[r2SCAN+rVV10] Hf2Si2O5N2 glass, reaction Hf-N + H2 → Hf-H + H-N of one molecule with one Hf-N bond, at one 2.01 Å bond picked for a low transition state, with the attacked Hf bonded to 3 O and 2 N, and the leaving N to 4 Hf at angles of 96°, 103° and 151° to the bond, with the molecule beside it, before it reacts (remark: a learned potential made the glass): separation between the Hf under attack and the departing N = 2.01 Å, distance between the attacked Hf and the attacking H of the molecule = 2.75 Å, internuclear distance r between the attacking and transferred H atoms of the molecule = 0.76 Å, leaving N–transferred H separation = 2.61 Å